Simulation summary

Within r2SCAN+D3(BJ), C6H5I2N [No. 19] (+1% isotropic strain within the (010) plane) is found to have a calculated energy band gap of 3.02 eV. Ga7AlSe5S3 [P3m1] (+2.25% biaxial strain in the (0001) plane, other dimensions held) was studied in r2SCAN+D3(BJ), where its calculated energy band gap equals 1.28 eV.